{"formula": "clean Cu(100)", "case": "O atom (bonded to H and C, and to 2 Cu of the surface) of intact adsorbed iPrOH, coverage 0.99 per nm²", "xc": "PBEsol ΔSCF on r2SCAN+rVV10 geometries", "remark": "not checked against measurements", "core-level O 1s binding-energy shift (relative to O bonded to H and C in gaseous iPrOH, after adding the adsorbate-free surface's work function) [eV]": -0.54}
{"formula": "a-Ga2O3", "case": "O atom (neighbours Ga at 1.84 Å (which has 4 O), Ga at 1.90 Å (5 O), Ga at 2.01 Å (5 O)), defect-free, quenched sample 7", "xc": "LAK ΔSCF on r2SCAN geometries", "remark": "not checked against measurements; a learned potential made the glass", "core-level O 1s binding-energy shift (relative to its element's mean in the defect-free film) [eV]": -0.75}
{"formula": "In-Ga-Zn oxide (amorphous, 2:3:1 metal atomic ratio)", "case": "O atom (neighbours Ga at 1.86 Å (which has 5 O), Ga at 1.91 Å (5 O), Zn at 2.03 Å (4 O); 2.8 Å from the defect) at an O vacancy holding one H (charge +1; as H on metal; the missing O was bonded to 1 In, 1 Ga and 1 Zn; nearest metals In at 1.7 Å, Zn at 2.1 Å, Ga at 2.4 Å, In at 3.2 Å and In at 3.4 Å)", "xc": "HSE06 ΔSCF on r2SCAN geometries", "remark": "not checked against measurements; a learned potential made the glass; includes a lasting rearrangement of the glass; without the cell's charged background, about 0.2 eV higher per unit of positive charge", "core-level O 1s binding-energy shift (relative to its element's mean in the defect-free film) [eV]": -0.11}
{"formula": "GeO2 on (110) germanium", "case": "O atom (bonded to 2 Ge at 1.73 to 1.79 Å with an angle of 134°; 3.4 Å from the defect's centre; 0.6 Å into the amorphous GeO2 from the interface) at a Ge dangling bond (backed by three Ge) (charge -1; 0.5 Å into the Ge from the interface) in a stack", "xc": "PBEsol ΔSCF on HSE06 geometries", "remark": "atoms' shifts narrowly missed their lab check; one small model of the interface", "core-level O 1s binding-energy shift (relative to the mean line inside the amorphous GeO2 without the defect) [eV]": -1.35, "initial-state part of the O 1s shift (relative to the mean line inside the amorphous GeO2 without the defect) [eV]": -0.54, "final-state (screening) part of the O 1s shift (relative to the mean line inside the amorphous GeO2 without the defect) [eV]": -0.81}